DFT results

crystal  theory  energy from the start [eV]
Si: silicon with 1 B and 1 Si added, structure cfa2c6  Ours   (PBEsol)  -0.27